Calculated properties

compound, space group, method, remark, result
Br₆Li₂PbSn, "Pm, No. 6", r²SCAN, -, mean high-frequency relative permittivity 3.770; long-wavelength index of refraction (isotropic average) 1.942
Be2Cd3STe4, Imm2, MACE-MPA-0 (machine-learned potential), -, arithmetic mean of the Voigt and Reuss shear moduli 18.44 GPa; VRH-averaged elastic modulus E 48.54 GPa; Γ-point frequency of the computational cell's topmost phonon branch 453.9 1/cm; alloy formation enthalpy from the Imm2 parent compounds Be₅STe₄ and Cd₅STe₄ 34.44 meV per atom; polycrystalline Poisson's ratio ν (Hill average) 0.316; aggregate compressional wave velocity VP 3.598 km/s
Sc2AlN3, C2/m, GGA-PBEsol, -, V/N 10.3 Å³ per atom
Au₂Ge₂TiY, "P3m1, No. 156", AM05, doubtful, V/N 18.3 Å³ per atom
Cd4SbAsCl2, I-4, optB88-vdW, -, orientationally averaged effective hole mass (harmonic average) 1.555 m0
TaGeSi, F222, HSE, -, DOS near EF (about ±0.2 eV) 0.204 states/eV per atom
AgV₃, "Pm3̄n, No. 223", r²SCAN, doubtful, bulk elastic modulus 173 GPa
BeSe₂Te₂Zn₃, "Pmm2, No. 25", PET-OMat-S+D3(BJ) (machine-learned potential), -, heat of formation -0.49 eV per atom